We ran r2SCAN meta-GGA on MgNiGa4 (Cmcm) and found that its spin polarisation of the current, negative for the minority spin is 0.00 %, its lowest plasma frequency of any direction is 4.72 eV, its highest plasma frequency of any direction is 6.87 eV, its resistivity times mean free path is 12.4 10⁻¹⁶ Ω m², its resistivity times mean free path, along the best axis is 10.0 10⁻¹⁶ Ω m² and its resistivity times mean free path, along the worst axis is 17.9 10⁻¹⁶ Ω m².
When A15 V3Sb (Pm-3n) is calculated with r2SCAN meta-GGA, the spin polarisation of the current, negative for the minority spin is 0.00 %, the lowest plasma frequency of any direction is 1.87 eV, the highest plasma frequency of any direction is 1.87 eV, the resistivity times mean free path is 31.4 10⁻¹⁶ Ω m², the resistivity times mean free path, along the best axis is 31.4 10⁻¹⁶ Ω m² and the resistivity times mean free path, along the worst axis is 31.4 10⁻¹⁶ Ω m².
We ran r2SCAN meta-GGA on ZrNb2C2 (R-3m) and found that its spin polarisation of the current, negative for the minority spin is 0.00 %, its lowest plasma frequency of any direction is 3.40 eV, its highest plasma frequency of any direction is 3.79 eV, its resistivity times mean free path is 21.6 10⁻¹⁶ Ω m², its resistivity times mean free path, along the best axis is 20.5 10⁻¹⁶ Ω m² and its resistivity times mean free path, along the worst axis is 24.3 10⁻¹⁶ Ω m².
When Zr4AsTe5 (P3m1) is calculated with r2SCAN+rVV10, the spin polarisation of the current, negative for the minority spin is 0.00 %, the root-mean-square Fermi velocity is 4.50 10⁵ m/s, the lowest plasma frequency of any direction is 0.43 eV, the resistivity times mean free path is 31.7 10⁻¹⁶ Ω m², the resistivity times mean free path, along the best axis is 21.5 10⁻¹⁶ Ω m² and the resistivity times mean free path, along the worst axis is 712.0 10⁻¹⁶ Ω m².
We ran r2SCAN+rVV10 on TaCo5 (Cmmm) and found that its spin polarisation of the current, negative for the minority spin is 3 %, its root-mean-square Fermi velocity is 3.51 10⁵ m/s, its lowest plasma frequency of any direction is 2.84 eV, its resistivity times mean free path is 12.7 10⁻¹⁶ Ω m², its resistivity times mean free path, along the best axis is 9.4 10⁻¹⁶ Ω m² and its resistivity times mean free path, along the worst axis is 25.8 10⁻¹⁶ Ω m².
When TaNi3Pt4 (I4/mmm) is calculated with r2SCAN meta-GGA, the spin polarisation of the current, negative for the minority spin is 0.00 %, the lowest plasma frequency of any direction is 2.28 eV, the highest plasma frequency of any direction is 3.09 eV, the resistivity times mean free path is 17.9 10⁻¹⁶ Ω m², the resistivity times mean free path, along the best axis is 15.5 10⁻¹⁶ Ω m² and the resistivity times mean free path, along the worst axis is 26.2 10⁻¹⁶ Ω m².
When Ti4As3 (I-43d) is calculated with r2SCAN+rVV10, the spin polarisation of the current, negative for the minority spin is 0.00 %, the root-mean-square Fermi velocity is 2.22 10⁵ m/s, the lowest plasma frequency of any direction is 2.55 eV, the resistivity times mean free path is 18.1 10⁻¹⁶ Ω m², the resistivity times mean free path, along the best axis is 18.1 10⁻¹⁶ Ω m² and the resistivity times mean free path, along the worst axis is 18.1 10⁻¹⁶ Ω m².
When LaHfN2 (R-3m) is calculated with r2SCAN meta-GGA, the spin polarisation of the current, negative for the minority spin is 0.00 %, the lowest plasma frequency of any direction is 4.56 eV, the highest plasma frequency of any direction is 5.62 eV, the resistivity times mean free path is 13.8 10⁻¹⁶ Ω m², the resistivity times mean free path, along the best axis is 12.4 10⁻¹⁶ Ω m² and the resistivity times mean free path, along the worst axis is 17.7 10⁻¹⁶ Ω m².
We ran r2SCAN+rVV10 on MgPdAl (Imma) and found that its spin polarisation of the current, negative for the minority spin is 0.00 %, its root-mean-square Fermi velocity is 8.13 10⁵ m/s, its lowest plasma frequency of any direction is 4.31 eV, its resistivity times mean free path is 15.1 10⁻¹⁶ Ω m², its resistivity times mean free path, along the best axis is 10.9 10⁻¹⁶ Ω m² and its resistivity times mean free path, along the worst axis is 22.1 10⁻¹⁶ Ω m².
When Th5AsS4 (Immm) is calculated with r2SCAN meta-GGA, the spin polarisation of the current, negative for the minority spin is 0.00 %, the lowest plasma frequency of any direction is 4.92 eV, the highest plasma frequency of any direction is 5.13 eV, the resistivity times mean free path is 12.8 10⁻¹⁶ Ω m², the resistivity times mean free path, along the best axis is 12.5 10⁻¹⁶ Ω m² and the resistivity times mean free path, along the worst axis is 13.4 10⁻¹⁶ Ω m².
We ran r2SCAN meta-GGA on CaBi3O7 (Pnma) and found that its spin polarisation of the current, negative for the minority spin is 0.00 %, its lowest plasma frequency of any direction is 0.26 eV, its highest plasma frequency of any direction is 2.22 eV, its resistivity times mean free path is 52.1 10⁻¹⁶ Ω m², its resistivity times mean free path, along the best axis is 24.4 10⁻¹⁶ Ω m² and its root-mean-square Fermi velocity is 2.32 10⁵ m/s.
We ran r2SCAN+rVV10 on Rh2In2Sn (P-3m1) and found that its spin polarisation of the current, negative for the minority spin is 0.00 %, its root-mean-square Fermi velocity is 7.25 10⁵ m/s, its lowest plasma frequency of any direction is 4.49 eV, its resistivity times mean free path is 12.4 10⁻¹⁶ Ω m², its resistivity times mean free path, along the best axis is 10.8 10⁻¹⁶ Ω m² and its resistivity times mean free path, along the worst axis is 17.8 10⁻¹⁶ Ω m².